tetragonal RbCsS (P4/nmm, No. 129) / GGA-PBEsol / mean refractive index change per unit pressure 25.11 10⁻³ per GPa / maximum stress-optic constant C 15.62 per TPa / maximum acousto-optical figure of merit n⁶p²/(ρv³) for longitudinal sound waves 16.91 10⁻¹⁵ s³/kg / maximum Brillouin figure of merit n⁷p²/(ρv) 166.7 10⁻⁹ m² s/kg
trigonal NbTl3O4 (P-3, No. 147) / r²SCAN+rVV10 / mean refractive index change per unit pressure 157.81 10⁻³ per GPa / maximum stress-optic constant C 34.8 per TPa / maximum acousto-optical figure of merit n⁶p²/(ρv³) for longitudinal sound waves 407.89 10⁻¹⁵ s³/kg / maximum Brillouin figure of merit n⁷p²/(ρv) 1616.6 10⁻⁹ m² s/kg
orthorhombic HfK2P2 (Ibam, No. 72) / r²SCAN+rVV10 / mean refractive index change per unit pressure 21.96 10⁻³ per GPa / maximum stress-optic constant C 70.2 per TPa / maximum acousto-optical figure of merit n⁶p²/(ρv³) for longitudinal sound waves 54.44 10⁻¹⁵ s³/kg / maximum Brillouin figure of merit n⁷p²/(ρv) 1697 10⁻⁹ m² s/kg
rhombohedral Cu3K3As2 (R-3m, No. 166) / r²SCAN+rVV10 / mean refractive index change per unit pressure 46.59 10⁻³ per GPa / maximum stress-optic constant C 99.1 per TPa / maximum acousto-optical figure of merit n⁶p²/(ρv³) for longitudinal sound waves 206.61 10⁻¹⁵ s³/kg / maximum Brillouin figure of merit n⁷p²/(ρv) 1638.8 10⁻⁹ m² s/kg
NaAlTe2 (Pna21) / r²SCAN+rVV10 / mean refractive index change per unit pressure 116.07 10⁻³ per GPa / maximum stress-optic constant C 75.8 per TPa / maximum acousto-optical figure of merit n⁶p²/(ρv³) for longitudinal sound waves 121.5 10⁻¹⁵ s³/kg / maximum Brillouin figure of merit n⁷p²/(ρv) 1492.8 10⁻⁹ m² s/kg
AgBrF4 (C2/m) / r²SCAN+rVV10 / mean refractive index change per unit pressure 38.36 10⁻³ per GPa / maximum acousto-optical figure of merit n⁶p²/(ρv³) for longitudinal sound waves 93.3 10⁻¹⁵ s³/kg / maximum Brillouin figure of merit n⁷p²/(ρv) 1462.7 10⁻⁹ m² s/kg
rhombohedral RbBr3 (R-3m, No. 166) / r²SCAN+rVV10 / mean refractive index change per unit pressure 55.74 10⁻³ per GPa / maximum acousto-optical figure of merit n⁶p²/(ρv³) for longitudinal sound waves 149.39 10⁻¹⁵ s³/kg / maximum Brillouin figure of merit n⁷p²/(ρv) 1576 10⁻⁹ m² s/kg
hexagonal BI3 (P63/m, No. 176) / r²SCAN+rVV10 / mean refractive index change per unit pressure 140.28 10⁻³ per GPa / maximum stress-optic constant C 45.58 per TPa / maximum acousto-optical figure of merit n⁶p²/(ρv³) for longitudinal sound waves 277.2 10⁻¹⁵ s³/kg / maximum Brillouin figure of merit n⁷p²/(ρv) 1320.5 10⁻⁹ m² s/kg
tetragonal MgK2Cl4 (I4/mmm, No. 139) / r²SCAN / mean refractive index change per unit pressure 13.96 10⁻³ per GPa / maximum stress-optic constant C 3.9 per TPa / maximum acousto-optical figure of merit n⁶p²/(ρv³) for longitudinal sound waves 3.70 10⁻¹⁵ s³/kg
K2OsONI5 (Pnma) / r²SCAN+rVV10 / mean refractive index change per unit pressure 77.55 10⁻³ per GPa / maximum stress-optic constant C 45.8 per TPa / maximum acousto-optical figure of merit n⁶p²/(ρv³) for longitudinal sound waves 243.56 10⁻¹⁵ s³/kg / maximum Brillouin figure of merit n⁷p²/(ρv) 1245.8 10⁻⁹ m² s/kg
tetragonal BaHI (P4/nmm, No. 129) / GGA-PBEsol / mean refractive index change per unit pressure 29.59 10⁻³ per GPa / maximum stress-optic constant C 12.57 per TPa / maximum acousto-optical figure of merit n⁶p²/(ρv³) for longitudinal sound waves 45.79 10⁻¹⁵ s³/kg
monoclinic Mo2Cs2O7 (P21/c, No. 14) / r²SCAN+rVV10 / mean refractive index change per unit pressure 26.95 10⁻³ per GPa / maximum stress-optic constant C 30.5 per TPa / maximum acousto-optical figure of merit n⁶p²/(ρv³) for longitudinal sound waves 73.63 10⁻¹⁵ s³/kg / maximum Brillouin figure of merit n⁷p²/(ρv) 600 10⁻⁹ m² s/kg
orthorhombic CaI2·H2O (Imm2, No. 44) / r²SCAN+rVV10 / mean refractive index change per unit pressure 41.14 10⁻³ per GPa / maximum stress-optic constant C 49.16 per TPa / maximum acousto-optical figure of merit n⁶p²/(ρv³) for longitudinal sound waves 104.9 10⁻¹⁵ s³/kg
rhombohedral CsBO2 (R-3c, No. 167) / r²SCAN+rVV10 / mean refractive index change per unit pressure 17.85 10⁻³ per GPa / maximum stress-optic constant C 7.9 per TPa / maximum acousto-optical figure of merit n⁶p²/(ρv³) for longitudinal sound waves 13.81 10⁻¹⁵ s³/kg / maximum Brillouin figure of merit n⁷p²/(ρv) 157.8 10⁻⁹ m² s/kg
orthorhombic LiSCN (Pnma, No. 62) / r²SCAN+rVV10 / mean refractive index change per unit pressure 29.41 10⁻³ per GPa / maximum stress-optic constant C 38.11 per TPa / maximum acousto-optical figure of merit n⁶p²/(ρv³) for longitudinal sound waves 35.1 10⁻¹⁵ s³/kg / maximum Brillouin figure of merit n⁷p²/(ρv) 1726.4 10⁻⁹ m² s/kg
TlSn2Cl5 (I4/mcm) / r²SCAN+rVV10 / mean refractive index change per unit pressure 72.49 10⁻³ per GPa / maximum stress-optic constant C 36.26 per TPa / maximum acousto-optical figure of merit n⁶p²/(ρv³) for longitudinal sound waves 165.5 10⁻¹⁵ s³/kg / maximum Brillouin figure of merit n⁷p²/(ρv) 1392 10⁻⁹ m² s/kg
NaLiMg2As2 (P4/nmm) / r²SCAN+rVV10 / mean refractive index change per unit pressure -6.00 10⁻³ per GPa / maximum stress-optic constant C 16.33 per TPa / maximum acousto-optical figure of merit n⁶p²/(ρv³) for longitudinal sound waves 9.49 10⁻¹⁵ s³/kg / maximum Brillouin figure of merit n⁷p²/(ρv) 21.6 10⁻⁹ m² s/kg
Cs3MgI5 (I4/mcm) / r²SCAN+rVV10 / mean refractive index change per unit pressure 58.47 10⁻³ per GPa / maximum stress-optic constant C 12.4 per TPa / maximum acousto-optical figure of merit n⁶p²/(ρv³) for longitudinal sound waves 59.03 10⁻¹⁵ s³/kg / maximum Brillouin figure of merit n⁷p²/(ρv) 353.5 10⁻⁹ m² s/kg
triclinic K2CsAs7P4 (P1, No. 1) / r²SCAN+rVV10 / mean refractive index change per unit pressure 144.47 10⁻³ per GPa / maximum stress-optic constant C 182.73 per TPa / maximum acousto-optical figure of merit n⁶p²/(ρv³) for longitudinal sound waves 764.2 10⁻¹⁵ s³/kg / maximum Brillouin figure of merit n⁷p²/(ρv) 5420 10⁻⁹ m² s/kg
orthorhombic CdNa2Cl4 (Pbam, No. 55) / r²SCAN+rVV10 / mean refractive index change per unit pressure 12.46 10⁻³ per GPa / maximum stress-optic constant C 7.5 per TPa / maximum acousto-optical figure of merit n⁶p²/(ρv³) for longitudinal sound waves 6.35 10⁻¹⁵ s³/kg / maximum Brillouin figure of merit n⁷p²/(ρv) 131.7 10⁻⁹ m² s/kg
matlockite-type BaHBr / r²SCAN / mean refractive index change per unit pressure 17.86 10⁻³ per GPa / maximum stress-optic constant C 7.35 per TPa / maximum acousto-optical figure of merit n⁶p²/(ρv³) for longitudinal sound waves 14.9 10⁻¹⁵ s³/kg
tetragonal MgH2 / r²SCAN+rVV10 / mean refractive index change per unit pressure 1.88 10⁻³ per GPa / maximum stress-optic constant C 4.06 per TPa / maximum acousto-optical figure of merit n⁶p²/(ρv³) for longitudinal sound waves 0.44 10⁻¹⁵ s³/kg / maximum Brillouin figure of merit n⁷p²/(ρv) 65.0 10⁻⁹ m² s/kg
rhombohedral SnHgF6 (R-3, No. 148) / r²SCAN / mean refractive index change per unit pressure 19.88 10⁻³ per GPa / maximum stress-optic constant C 39.1 per TPa / maximum acousto-optical figure of merit n⁶p²/(ρv³) for longitudinal sound waves 20.63 10⁻¹⁵ s³/kg
tetragonal BiPO4 (I41/amd, No. 141) / r²SCAN+rVV10 / mean refractive index change per unit pressure -0.29 10⁻³ per GPa / maximum stress-optic constant C 73.6 per TPa / maximum acousto-optical figure of merit n⁶p²/(ρv³) for longitudinal sound waves 1.47 10⁻¹⁵ s³/kg / maximum Brillouin figure of merit n⁷p²/(ρv) 60.8 10⁻⁹ m² s/kg
rhombohedral SrNH (R3m, No. 160) / r²SCAN+rVV10 / mean refractive index change per unit pressure 3.00 10⁻³ per GPa / maximum stress-optic constant C 13.7 per TPa / maximum acousto-optical figure of merit n⁶p²/(ρv³) for longitudinal sound waves 1.74 10⁻¹⁵ s³/kg / maximum Brillouin figure of merit n⁷p²/(ρv) 98.0 10⁻⁹ m² s/kg
orthorhombic Cs2TeS2 (Cmc21, No. 36) / r²SCAN+rVV10 / mean refractive index change per unit pressure 103.07 10⁻³ per GPa / maximum stress-optic constant C 99.38 per TPa / maximum acousto-optical figure of merit n⁶p²/(ρv³) for longitudinal sound waves 365 10⁻¹⁵ s³/kg / maximum Brillouin figure of merit n⁷p²/(ρv) 6025.8 10⁻⁹ m² s/kg
K2NiF4-type Rb2MgF4 (I4/mmm) / r²SCAN / mean refractive index change per unit pressure 5.94 10⁻³ per GPa / maximum stress-optic constant C 1.01 per TPa / maximum acousto-optical figure of merit n⁶p²/(ρv³) for longitudinal sound waves 1.51 10⁻¹⁵ s³/kg / maximum Brillouin figure of merit n⁷p²/(ρv) 30.3 10⁻⁹ m² s/kg
triclinic TiTl2O3 (P-1, No. 2) / r²SCAN / mean refractive index change per unit pressure 67.02 10⁻³ per GPa / maximum acousto-optical figure of merit n⁶p²/(ρv³) for longitudinal sound waves 216.06 10⁻¹⁵ s³/kg / maximum Brillouin figure of merit n⁷p²/(ρv) 2122.2 10⁻⁹ m² s/kg
tetragonal InCsTe2 (I4/mcm, No. 140) / r²SCAN+rVV10 / mean refractive index change per unit pressure 63.93 10⁻³ per GPa / maximum stress-optic constant C 74.4 per TPa / maximum acousto-optical figure of merit n⁶p²/(ρv³) for longitudinal sound waves 170.28 10⁻¹⁵ s³/kg / maximum Brillouin figure of merit n⁷p²/(ρv) 1644.1 10⁻⁹ m² s/kg
K2GeBr6 (I4/m) / r²SCAN+rVV10 / mean refractive index change per unit pressure 64.14 10⁻³ per GPa / maximum stress-optic constant C 81.4 per TPa / maximum acousto-optical figure of merit n⁶p²/(ρv³) for longitudinal sound waves 272.14 10⁻¹⁵ s³/kg / maximum Brillouin figure of merit n⁷p²/(ρv) 1836.7 10⁻⁹ m² s/kg
tetragonal InKTe2 (I4/mcm, No. 140) / r²SCAN+rVV10 / mean refractive index change per unit pressure 64.83 10⁻³ per GPa / maximum stress-optic constant C 46.48 per TPa / maximum acousto-optical figure of merit n⁶p²/(ρv³) for longitudinal sound waves 114.93 10⁻¹⁵ s³/kg / maximum Brillouin figure of merit n⁷p²/(ρv) 2026 10⁻⁹ m² s/kg
BaAl2TeI6 (P1) / r²SCAN / mean refractive index change per unit pressure 131.13 10⁻³ per GPa / maximum stress-optic constant C 50.33 per TPa / maximum acousto-optical figure of merit n⁶p²/(ρv³) for longitudinal sound waves 313.64 10⁻¹⁵ s³/kg / maximum Brillouin figure of merit n⁷p²/(ρv) 1190.3 10⁻⁹ m² s/kg